amorphous Co2Fe2B by r2SCAN (remark: a learned potential made the glass) -> phonon heat capacity Cv(500 K) in the harmonic approximation 0.489 J/g·K, phonon heat capacity Cv(600 K) in the harmonic approximation 0.498 J/g·K
amorphous In76Zn18Hf6 oxide by r2SCAN+rVV10 (remark: a learned potential made the glass) -> phonon heat capacity Cv(500 K) in the harmonic approximation 0.419 J/g·K, phonon heat capacity Cv(600 K) in the harmonic approximation 0.430 J/g·K
amorphous La-Al-Zr-O (cation ratio La:Al:Zr = 74:20:6) by r2SCAN+rVV10 (remark: a learned potential made the glass) -> phonon heat capacity Cv(100 K) in the harmonic approximation 0.181 J/g·K, phonon heat capacity Cv(150 K) in the harmonic approximation 0.256 J/g·K, phonon heat capacity Cv(200 K) in the harmonic approximation 0.308 J/g·K, phonon heat capacity Cv(250 K) in the harmonic approximation 0.345 J/g·K, phonon heat capacity Cv(300 K) in the harmonic approximation 0.370 J/g·K, phonon heat capacity Cv(400 K) in the harmonic approximation 0.401 J/g·K
amorphous Hf-Sc-O (cation ratio Hf:Sc = 64:36) by r2SCAN+rVV10 (remark: a learned potential made the glass) -> phonon heat capacity Cv(500 K) in the harmonic approximation 0.394 J/g·K, phonon heat capacity Cv(600 K) in the harmonic approximation 0.407 J/g·K
amorphous arsenic-antimony-tellurium (50 at.% As, 17 at.% Sb and 33 at.% Te) by r2SCAN+rVV10 (remark: a learned potential made the glass) -> phonon heat capacity Cv(500 K) in the harmonic approximation 0.246 J/g·K, phonon heat capacity Cv(600 K) in the harmonic approximation 0.247 J/g·K
amorphous Al-Hf-Si-O (cation ratio Al:Hf:Si = 46:32:22) by r2SCAN+rVV10 (remark: a learned potential made the glass) -> phonon heat capacity Cv(500 K) in the harmonic approximation 0.556 J/g·K, phonon heat capacity Cv(600 K) in the harmonic approximation 0.584 J/g·K
amorphous Ta-La-Hf-O (cation ratio Ta:La:Hf = 37:36:27) by r2SCAN+rVV10 (remark: a learned potential made the glass) -> phonon heat capacity Cv(500 K) in the harmonic approximation 0.342 J/g·K, phonon heat capacity Cv(600 K) in the harmonic approximation 0.352 J/g·K
amorphous Ta-Ge-Ti-O (cation ratio Ta:Ge:Ti = 74:17:9) by r2SCAN+rVV10 (remark: a learned potential made the glass) -> phonon heat capacity Cv(100 K) in the harmonic approximation 0.141 J/g·K, phonon heat capacity Cv(150 K) in the harmonic approximation 0.207 J/g·K, phonon heat capacity Cv(200 K) in the harmonic approximation 0.257 J/g·K, phonon heat capacity Cv(250 K) in the harmonic approximation 0.296 J/g·K, phonon heat capacity Cv(300 K) in the harmonic approximation 0.326 J/g·K, phonon heat capacity Cv(400 K) in the harmonic approximation 0.366 J/g·K